Compound, Symmetry, Functional, Remark, Net magnetic moment [μB/atom]
BaSr2Al5, P63/mmc, r2SCAN meta-GGA, -, 0.00
BiSc6S4, P63/mmc, r2SCAN+rVV10, the magnetic order is undecided, 0.07
TbNb2N4, Cmcm, r2SCAN meta-GGA, 4f moments left out, 0.00
HfSi, Cmcm, r2SCAN meta-GGA, -, 0.00
potassium nitrite, P2_1/c, r2SCAN meta-GGA, -, 0.00
Mg2Au3, I4/mmm, r2SCAN meta-GGA, -, 0.00
WZ indium arsenide, -, HSE06+D3, -, 0.00
ordered Ta3W0.875Mo0.125, Fm-3m, r2SCAN meta-GGA, -, 0.00
Mo3I8, P-3m1, r2SCAN+rVV10, the magnetic order is undecided, 0.00
LaBi17Sc6O36, P1, r2SCANh, -, 0.00
ErCu4P2, P4_2/mnm, r2SCAN meta-GGA, 4f moments left out, 0.00
TlSeS2, P1, r2SCAN+rVV10, -, 0.00